{"formula": "hydroxylated anatase TiO2(001), with 4.7 terminal OH per nm²", "case": "Cl atom (bonded to Mo; accepting an H bond from O; one of 4 alike) of intact adsorbed MoOCl4, coverage 0.78 per nm²", "xc": "r²SCAN+rVV10", "remark": "the real surface's full reconstruction is left out", "bond length Cl-Mo [Å]": 2.32, "hydrogen-bond length from H to its acceptor (accepted from O) [Å]": 2.57, "height above the adsorbate-free surface's top heavy atom [Å]": 1.7}